Calculated properties

formula	space group	case	method	density of states N(E) averaged over approximately EF ± 0.2 eV [states/eV per atom]
Cu3Al2	C2/m, monoclinic	+1% biaxial strain in the (001) plane	GGA-PBEsol	0.203